Simulation summary

Li3BiS4 (I-42m) / rev-vdW-DF2 (remark: without LO-TO splitting) / highest zone-center phonon 408 cm-1
La3ScO6 (R-3, No. 148) / MACE-MPA-0 (machine-learned potential) / highest zone-centre vibration of the computed cell 531.4 cm⁻¹